Calculated properties

According to PBEsol, Co2Al2Si (P-3m1) (+2% [0001] uniaxial strain, lateral dimensions fixed) has a lowest optical-branch frequency at the BZ center (negative for an imaginary mode) of 222.3 cm⁻¹.